ScZrCr4 (I-4m2); DFT (r2SCAN); mean Bader effective charge QB of Sc: 1.41 e; mean Bader effective charge QB of Zr: 1.00 e; mean Bader effective charge QB of Cr: -0.60 e
Sr2ZnIn4Ga3 (P-4m2); DFT (r2SCAN); mean Bader effective charge QB of Sr: 1.39 e; mean Bader effective charge QB of Zn: -0.23 e; mean Bader effective charge QB of In: -0.27 e; mean Bader effective charge QB of Ga: -0.50 e
CuAg2Zn5 (I4/mmm); DFT (r2SCAN); mean Bader effective charge QB of Cu: -0.23 e; mean Bader effective charge QB of Ag: -0.23 e; mean Bader effective charge QB of Zn: 0.14 e
HfRh4Zn2Ge (P4/mmm); DFT (r2SCAN); mean Bader effective charge QB of Hf: 1.76 e; mean Bader effective charge QB of Rh: -0.73 e; mean Bader effective charge QB of Zn: 0.38 e; mean Bader effective charge QB of Ge: 0.39 e
CrN (F-43m); DFT (r2SCAN); mean Bader effective charge QB of Cr: 1.49 e; mean Bader effective charge QB of N: -1.49 e
La4ZnIn (C2/m); DFT (r2SCAN); mean Bader effective charge QB of La: 0.69 e; mean Bader effective charge QB of Zn: -1.32 e; mean Bader effective charge QB of In: -1.44 e
ScZnAl2 (Ama2); DFT (r2SCAN); mean Bader effective charge QB of Sc: 1.35 e; mean Bader effective charge QB of Zn: -0.74 e; mean Bader effective charge QB of Al: -0.30 e
Ca2YAgAu2In3 (Amm2); DFT (r2SCAN); mean Bader effective charge QB of Ca: 1.39 e; mean Bader effective charge QB of Y: 1.71 e; mean Bader effective charge QB of Ag: -0.85 e; mean Bader effective charge QB of Au: -1.54 e; mean Bader effective charge QB of In: -0.19 e
Ti3TeO8 (P1); DFT (r2SCAN); mean Bader effective charge QB of Ti: 2.28 e; mean Bader effective charge QB of Te: 2.51 e; mean Bader effective charge QB of O: -1.17 e
ScPtGe (Pnma); DFT (r2SCAN); mean Bader effective charge QB of Sc: 1.66 e; mean Bader effective charge QB of Pt: -1.59 e; mean Bader effective charge QB of Ge: -0.07 e
HgTaS2 (R-3m); r2SCAN+rVV10; mean Bader effective charge QB of Hg: 0.08 e; mean Bader effective charge QB of Ta: 1.93 e; mean Bader effective charge QB of S: -1.01 e
CsKTeO3 (P-3m1); DFT (r2SCAN); mean Bader effective charge QB of Cs: 0.85 e; mean Bader effective charge QB of K: 0.87 e; mean Bader effective charge QB of Te: 2.11 e; mean Bader effective charge QB of O: -1.28 e
C4H11Br2N (Pnma); r2SCAN+rVV10; mean Bader effective charge QB of C: 0.21 e; mean Bader effective charge QB of H: 0.09 e; mean Bader effective charge QB of N: -1.04 e; mean Bader effective charge QB of Br: -0.41 e
La2Rh2Ga (C2/c); DFT (r2SCAN); mean Bader effective charge QB of La: 1.33 e; mean Bader effective charge QB of Rh: -1.19 e; mean Bader effective charge QB of Ga: -0.28 e
W2NI8 (P-1); r2SCAN+U+rVV10; mean Bader effective charge QB of W: 1.67 e; mean Bader effective charge QB of N: -1.09 e; mean Bader effective charge QB of I: -0.28 e
Zr3Ni2RhGa3 (P-62m); DFT (r2SCAN); mean Bader effective charge QB of Zr: 1.58 e; mean Bader effective charge QB of Ni: -1.29 e; mean Bader effective charge QB of Rh: -1.23 e; mean Bader effective charge QB of Ga: -0.31 e